## rubidium magnesium tin selenide (Rb<sub>2</sub>MgSnSe<sub>4</sub>) (I-4)
r2SCAN meta-GGA results
computed E<sub>g</sub>^dir: 2.378 eV

## magnesium mercury zinc selenide (Mg<sub>2</sub>Hg<sub>3</sub>Zn<sub>3</sub>Se<sub>8</sub>) (P3m1), at the lattice parameters of Mg<sub>2</sub>Hg<sub>3</sub>Zn<sub>3</sub>S<sub>8</sub>
HSE06 hybrid DFT results
computed E<sub>g</sub>^dir: 1.083 eV